DFT results

At the HISS level, vacant N site near the junction of Si₂N₂O with the (001) surface of Si (d = 3.2 Å from interface 2 into a-Si₂N₂O, local coordination 3 × Si) (remark: one site in one model; a metastable level in HSE06; the same calculation in HSE06 missed its lab check) shows a transition level above valence band of Si (0/-1) of 1.11 eV.
According to r2SCAN+rVV10//rev-vdW-DF2, the bond scission of adsorbed COOH that gives CO₂* and H* on copper (111) (remark: not checked against measurements) has a reaction energy (each species adsorbed separately) of -0.43 eV.
At the r2SCAN with semicore states level, an O atom (bonded to 2 In and 1 Ga at 1.89 to 2.15 Å) in low-density non-crystalline InGaZnO₄ (mass density 4.75 g/cm³) (non-defective cell, melt-quench realization 6) (remark: such values missed their lab check; a learned potential made the glass) shows a quadrupole coupling C_Q of ¹⁷O of 5.33 MHz.
According to rev-vdW-DF2, a single Ni-for-Al substitution 4.4 Å under the mixed Al–Ir termination of IrAl(110) has a height of Ni above the clean surface's top atoms of -4.43 Å, a displacement of Ni from the lattice site of 0.03 Å, a distance from Ni to the nearest Ir of 2.56 Å, a distance from Ni to the nearest Al of 2.97 Å, a Bader charge of Ni of 0.19 e and a largest displacement of a host atom of 0.06 Å.